Crystal; Space group; Method; Remark; Result; observed
LiMoN2; P6_3/mmc; r2SCAN; -; volume 9 Å³/atom; -
B4V3; Immm; r2SCAN, from the Fermi surface; -; mean plasma frequency 4.87 eV; -
Cl4Li2NbO; C2/m; r2SCAN+rVV10; without LO-TO splitting; highest zone-center phonon frequency 407 cm-1; -
AsHfScTe2; R3m; r2SCAN+rVV10; -; "density 7.04 g/cm³; energy above competing phases 37 meV/atom; cohesive energy 5.00 eV/atom; states at Fermi level 0.25 per eV per atom"; -
BN; R3m; PBE; -; "density 1.75 g/cm³; energy above competing phases -1139 meV/atom; cohesive energy 7.02 eV/atom"; "BN (cubic, F-43m): density 3400 kg/m³; BN (phase not stated): cohesive energy 6.68 eV per atom (bulk 3D crystal)"
Sb2TlZn2; I4cm; r2SCAN; -; formation energy 0.0 eV/atom; -
B2O6W; P-3; r2SCAN+rVV10; -; net magnetic moment 0.0 μB/atom; -
Cl6CsInTe; F-43m; the Bethe-Salpeter equation (on r2SCAN's bands); -; "binding energy of the lowest singlet exciton by the Bethe-Salpeter equation 0.596 eV; height of the first bright exciton above the lowest singlet 0.000 meV; total oscillator strength of the first bright exciton 1.60 per nm³; height of the lowest singlet exciton above the lowest triplet 967.2 meV"; -